Computed values

trigonal Mg2N2Sr (P-3m1)
functional: r2SCAN+rVV10
shear modulus: 79 GPa
Young's modulus E: 189 GPa

tetragonal CaNNiSi (P4/nmm)
functional: DFT (r2SCAN)
shear modulus: 64 GPa
Young's modulus E: 165 GPa

orthorhombic Cu2Th2Tl (Cmmm)
functional: DFT (r2SCAN)
shear modulus: 31 GPa
Young's modulus E: 82 GPa

orthorhombic N5Sc4Zr (Immm)
functional: DFT-LDA
shear modulus: 183 GPa
Young's modulus E: 437 GPa

monoclinic O6V2Zn (C2/c)
functional: r2SCAN+U
shear modulus: 29 GPa
Young's modulus E: 77 GPa

inverse spinel MgGa2O4 (Imma)
functional: DFT (r2SCAN)
shear modulus: 101 GPa
Young's modulus E: 259 GPa

tetragonal Se4TeZn5 (I-4)
functional: r2SCAN+rVV10
shear modulus: 29 GPa
Young's modulus E: 75 GPa

triclinic Hf2N2O (P1)
functional: DFT (r2SCAN)
shear modulus: 108 GPa
Young's modulus E: 280 GPa

hexagonal Lu2Se (P6_3/mmc)
functional: DFT (r2SCAN)
shear modulus: 46 GPa
Young's modulus E: 111 GPa

tetragonal InMoTi2 (P4/mmm)
functional: DFT (r2SCAN)
shear modulus: 62 GPa
Young's modulus E: 162 GPa

HfNi4P2 (P42/mnm)
functional: DFT (r2SCAN)
shear modulus: 86 GPa
Young's modulus E: 228 GPa

Ca2YO3 (Immm)
functional: DFT (r2SCAN)
shear modulus: 88 GPa
Young's modulus E: 217 GPa

rhombohedral Ba4BiO6 (R-3c)
functional: DFT (r2SCAN)
shear modulus: 34 GPa
Young's modulus E: 89 GPa

gamma-brass Ag5Cd8
functional: DFT (r2SCAN)
shear modulus: 42 GPa
Young's modulus E: 106 GPa

triclinic O16Sn12Sr3Zr (P1)
functional: DFT (r2SCAN)
shear modulus: 16 GPa
Young's modulus E: 40 GPa

monoclinic Al4O8Ti (C2/m)
functional: DFT (r2SCAN)
shear modulus: 104 GPa
Young's modulus E: 263 GPa

trigonal MoSSe (P-3m1)
functional: r2SCAN+rVV10
shear modulus: 29 GPa
Young's modulus E: 74 GPa

tetragonal GeMoSi (P4/nmm)
functional: DFT (r2SCAN)
shear modulus: 171 GPa
Young's modulus E: 396 GPa

cubic ReW3 (Pm-3n)
functional: DFT (r2SCAN)
shear modulus: 153 GPa
Young's modulus E: 398 GPa

orthorhombic AuLa4Te3 (Cmmm)
functional: r2SCAN+rVV10
shear modulus: 26 GPa
Young's modulus E: 67 GPa

K2NiF4-type HfO4Sr2
functional: DFT (r2SCAN)
shear modulus: 77 GPa
Young's modulus E: 195 GPa

GeSb2Te4 (R3m)
functional: r2SCAN+rVV10
shear modulus: 22 GPa
Young's modulus E: 53 GPa

monoclinic FO3TiY (C2/m)
functional: DFT (r2SCAN)
shear modulus: 43 GPa
Young's modulus E: 111 GPa

orthorhombic GeHgTe (Pnma)
functional: r2SCAN+rVV10
shear modulus: 17 GPa
Young's modulus E: 44 GPa